Task: estimate the r2SCAN result for Zn₁₁Rb (I4₁/amd).
Answer: volume 16.5 Å³ per atom

Q: What does PET-MAD, on a structure that it relaxed and DFT didn't give for the (112) surface of Y2Ru2Si (Immm)?
A: The CO adsorption energy from relaxation with a machine-learned potential is -2.94 eV.

Q: What does r2SCAN give for fluorite-type TiH₂ (nonmagnetic calculation)?
A: The formation energy is -0.54 eV/atom.
In experiments on TiH2 (cubic, Fm-3m), the formation enthalpy is -144 kJ/mol (298 K).

Task: estimate the r2SCAN result for a neutral Zn vacancy in chalcopyrite ZnSnP2 (I-42d) (Zn-rich).
Answer: formation enthalpy 3.29 eV

Task: estimate the r2SCAN result for Ga₄Co₉Nd(110) surface (I4/mcm).
Answer: vacuum work function 3.81 eV

Task: estimate the r2SCAN+U result for Ni₉ZnO₁₀ (P1̄).
Answer: surface V_O formation energy 4.74 eV

Q: What does r2SCAN give for Rh₄Ce₄Si₃ (C2/c) (remark: the magnetic order is undecided)?
A: The max. atomic moment is 0.82 μB, the μ_0M_s is 0.19 T, the abs((N_↑ − N_↓)/(N_↑ + N_↓)) at EF is 50 % and the FM stabilisation energy against the most favourable competing order is 0.0 meV per magnetic atom.

Task: estimate the r2SCAN, against HSE06's band edges result for a Cu-on-Mg substitution (Cu(Mg)) in Mg₃BN₃ (P4/mmm).
Answer: donor ionisation energy (EC − ED) 0.40 eV and distance of the deepest charge transition level from the closer band edge 0.40 eV

Q: What does r2SCAN give for PbNiCe (Pnma)?
A: The net spin moment is 0.00 μB/atom.

Task: estimate the r2SCAN+rVV10 result for In₂TeS₂ (Cmc2₁).
Answer: minimum energy separation to the next conduction band for states near the CBM 0.81 eV, lightest principal electron mass 0.15 m₀, effective electron mass mn* in the direction of largest mass 0.28 m₀, splitting between the spin-up and spin-down conduction band minima 0.00 eV, vertical energy gap from the conduction band edge to the next band up 0.89 eV and minimum VB1–VB2 splitting over states near the VBM 0.07 eV

Q: What does r2SCANh give for YBi7Si8O28 (C2)?
A: The net spin moment is 0.00 μB/atom.

Q: What does r2SCAN give for Zn₂Au₃Y (P6₃/mmc)?
A: The surface energy of the most stable facet and termination is 0.93 J m⁻² and the work function Φ for the most stable facet and termination is 4.21 eV.